PBE run on ordered In0.5Ga0.5Te (space group R-3m, rhombohedral) finished: density of states within about 0.2 eV of the Fermi level = 0.451 states/eV per atom, mean Fermi velocity = 8.521 10⁵ m/s
PBEsol run on indium monosulfide (space group F-43m, cubic) finished: density of states within about 0.2 eV of the Fermi level = 0.575 states/eV per atom, mean Fermi velocity = 4.705 10⁵ m/s, energy relative to the Pnnm structure = 313.0 meV/atom
GFN1-xTB (tight binding) run on NbMoS3Se, sheet, -0.75% uniaxial strain along the shortest lattice vector finished: density of states within about 0.2 eV of the Fermi level = 0.810 states/eV per atom, energy relative to the unstrained cell = 0.277 meV/atom, uniaxial stress, positive in tension = -0.501 N/m
revPBE run on copper indium oxide (space group P4mm, tetragonal) finished: density of states within about 0.2 eV of the Fermi level = 0.367 states/eV per atom, mean Fermi velocity = 4.902 10⁵ m/s